compound  case  theory  remark  smallest-magnitude principal component of the carbon-13 HFC tensor [MHz]  ¹³C hyperfine principal value A_2 (intermediate in magnitude) [MHz]  principal ¹³C hyperfine coupling constant of largest magnitude [MHz]  core contribution to A_iso(¹³C) [MHz]
4H-SiC  Sc_Si, 4H polytype, charge 0, spin 1/2, on the quasi-cubic site of Si, about Cs symmetry, nucleus: C with 4 Si at 1.87 to 1.90 Å, 2.82 Å from the atom with the most spin, mean of 2 alike  HSE06  -  4.08  4.23  27.4  -8.48
diamond (C)  Be_C–H_i center, charge 0, spin 1/2, about Cs symmetry, nucleus: C with 4 C at 1.53 to 1.55 Å, 2.42 Å from the atom with the most spin, mean of 2 alike  HSE06  probably depends on the cell's size  9.12  9.32  24.5  -5.31